crystal	space group	system	method	result
hexagonal AlSe (aluminium monoselenide)	P63/mmc, #194	-	r2SCAN+rVV10	theoretical density 3.51 g/cc; E_hull (compound itself excluded from the hull) 11 meV atom⁻¹; energy of cohesion 4.04 eV/atom
Sr2Pt2Cu	Immm	(001) surface	learned potential, on a structure that it relaxed and DFT didn't	E_ads(H) from an ML potential on its own relaxed geometry without DFT relaxation -0.25 eV
triclinic LiAlMo2O8 (lithium aluminum molybdate)	P-1, #2	-	G0W0 with the Bethe-Salpeter equation (from r2SCAN)	computed optical gap E_opt from G_0W_0 plus the Bethe-Salpeter equation 4.11 eV; lowest direct exciton energy (G0W0+BSE) 4.14 eV; computed exciton binding energy included in the optical gap 1.96 eV
Mg7In2	P-31m	-	r²SCAN	volume 23 A^3/atom